First-principles data

[RPBE ΔSCF on r2SCAN+rVV10 geometries] adsorbate-free Ir (111) facet, surface Ir atom (bonded to 9 Ir, and to Ta of the adsorbate; 0.1 Å above the adsorbate-free surface's top heavy atom) beside intact adsorbed Ta(NtBu)(NEt2)3, surface concentration Γ = 0.63 nm⁻² (remark: its lab check passed, but had no case like this): Ir 4f7/2 core-level binding energy relative to EF (calibrated against one experimental peak) = 60.44 eV, XPS chemical shift of Ir 4f7/2 from the substrate component = -0.36 eV